First-principles data

[PET-MAD-S 1.6 (machine-learned potential)] In2GaAs3 (I-4m2): elastic stiffness constant C44 = 40.35 GPa, Hill-averaged Poisson ratio = 0.278, Vickers hardness (empirical model) = 4.516 GPa, vL (polycrystal) = 4.213 km/s, isotropic aggregate VS = 2.338 km/s, Debye temperature ΘD from the average sound velocity = 260.0 K